DFT results

1. Pt3Ag2 (space group R-3m), (0001) surface, 11.7 Å film: DFT (PBEsol) surface formation energy 1.43 J/m²
2. cubic PbTe2 (space group Pa-3), (001) surface, t_film = 7.6 Å: WC (remark: doubtful: it includes the strain energy of another functional's geometry) surface formation energy 0.19 J/m²